Simulation summary

We ran r²SCAN+rVV10 on tin replacing copper (SnCu) in Cu<sub>2</sub>SiS<sub>3</sub> [Cmc2<sub>1</sub>] (1 in 12) and found that its energy of substitution is 2.60 eV. We ran DFT-LDA on a neutral Si interstitial in SnSi5Ge6 [P2] (24-atom cell) and found that its largest on-site spin moment is 0.000 μB. We ran HSE06 hybrid DFT on a neutral silver vacancy defect (VAg) (site 2 of 2) in Ag<sub>3</sub>TaSe<sub>2</sub>Te<sub>2</sub> [Cmm2] (32-atom cell) and found that its calculated widest gap in the density of states around E<sub>F</sub> is 1.895 eV and its calculated energy gap between occupied and unoccupied states is 0.000 eV. We ran DFT (PBEsol) on Ta6Mo [R-3m] and found that its average DOS within approximately ±0.4 eV of the Fermi level is 1.169 states/eV per atom. We ran r²SCAN+SOC on the (100) surface of Ir3CuZn4 [I4/mmm] (8.4 Å film) (remark: doubtful: it includes the strain energy of another functional's geometry) and found that its specific surface energy is 1.73 J/m². When a free-standing 2D crystal of ordered GaSe<sub>0.5</sub>S<sub>0.5</sub> [P2/m] (1 layer) is calculated with evGW0@r²SCAN, the calculated energy band gap is 4.25 eV. When a neutral yttrium vacancy defect (VY) (13-fold site) in Y<sub>8</sub>CTe<sub>4</sub>Se<sub>3</sub> [R-3m] (32-atom cell, from the pure elements) is calculated with HSE06 hybrid DFT (remark: doubtful: it includes the strain energy of another functional's geometry), the defect formation enthalpy ΔH<sub>f</sub> is 1.71 eV. We ran DFT-LDA on a (100) slab of ordered GaP<sub>0.75</sub>Sb<sub>0.25</sub> [I-42m] (14.0 Å film) and found that its calculated minimum direct energy gap is 0.353 eV.